1. LuCr2AlO6 (R3): HSEsol bulk modulus 228 GPa
2. monoclinic Au2AgCo2Zn2 (C2/m, monoclinic): PET-OMat-S (machine-learned potential) bulk modulus 118 GPa
3. trigonal Cs2PtC6N6 (P-31m, trigonal): PBEsol bulk modulus 13 GPa
4. tetragonal Zn4MnSe4Te (I-4, tetragonal), using the Cd4MnSe4Te cell parameters: PET-OMat-S (machine-learned potential) bulk modulus 21 GPa
5. orthorhombic Os2BC3 (Fmm2, orthorhombic): PBEsol bulk modulus 214 GPa
6. trigonal Na2TiN2 (P-3m1, trigonal): PBEsol bulk modulus 45 GPa
7. CaSnTe2 (P4/mmm): PBEsol bulk modulus 44 GPa
8. hexagonal YPd2Al3 (P6/mmm, hexagonal): r2SCAN bulk modulus 124 GPa
9. monoclinic ordered AlTa0.5Nb0.5O4 (P2, monoclinic): MACE-MPA-0+D3(BJ) (machine-learned potential) bulk modulus 196 GPa
10. hexagonal PuIr3B2 (P6/mmm, hexagonal): r2SCAN bulk modulus 261 GPa
11. monoclinic InPbBi (Cm, monoclinic): PET-OMAD-S (machine-learned potential) bulk modulus 43 GPa
12. rhombohedral PbB2ZrO6 (R-3, rhombohedral): PBEsol bulk modulus 112 GPa
13. trigonal Ti6CO2 (P-31m, trigonal): PBEsol bulk modulus 200 GPa
14. B2 MgY (Pm-3m): BLYP bulk modulus 42 GPa [measured: bulk modulus 42 GPa (Voigt average from measured stiffnesses)]
15. trigonal TlCaSbBr6 (P312, trigonal): PBEsol bulk modulus 15 GPa
16. hexagonal ZrS (P63mc, hexagonal): GFN1-xTB (tight binding) bulk modulus 52 GPa
17. rhombohedral CdGeCl6 (R-3, rhombohedral), using the CdSnCl6 cell parameters: SevenNet-0+D3(BJ) (machine-learned potential) bulk modulus 19 GPa
18. monoclinic NaHgSe (C2/m, monoclinic): PBEsol bulk modulus 14 GPa
19. cubic ordered IrAl0.5Ga0.5 (Fm-3m, cubic): PET-MAD-S 1.6 (machine-learned potential) bulk modulus 209 GPa
20. monoclinic AgGaSe2O8 (C2/m, monoclinic): MACE-MPA-0 (machine-learned potential) bulk modulus 41 GPa
21. scheelite-type CaWO4: r2SCAN bulk modulus 85 GPa [measured: bulk modulus 80.54 GPa (tetragonal, 293 K, adiabatic, Hill average of single-crystal elastic constants)]
22. MgNa2SnS4 (I-4): HSE06 (remark: doubtful: it relaxed to a cell whose proportions differ from the given one's by over 8%) bulk modulus 30 GPa
23. MnNiSn (F-43m): PET-OMat-S (machine-learned potential) bulk modulus 94 GPa
24. orthorhombic AlAg3Cu4 (Pmm2, orthorhombic): PET-OMat-S (machine-learned potential) bulk modulus 113 GPa
25. rhombohedral Na5AuAs2 (R-3m, rhombohedral): MACE-MPA-0 (machine-learned potential) bulk modulus 31 GPa
26. cubic Nb4Mn4Ni4Tl3Ga (P-43m, cubic): PBEsol (remark: not the ground state) bulk modulus 103 GPa
27. In3Al2As4Sb (R3m): SevenNet-l3i5 (machine-learned potential) bulk modulus 52 GPa
28. tetragonal TiW5Al2 (P-4m2, tetragonal): HSE06 bulk modulus 246 GPa
29. rhombohedral Ta3Fe5 (R32, rhombohedral): MACE-MPA-0 (machine-learned potential) bulk modulus 181 GPa
30. CaCo2Si2 (I4/mmm): HSE06 bulk modulus 120 GPa
31. tetragonal Ni12AlAs3 (P4/mmm, tetragonal): r2SCAN bulk modulus 205 GPa
32. Lu2Si2O7 (Fd-3m): PBEsol bulk modulus 241 GPa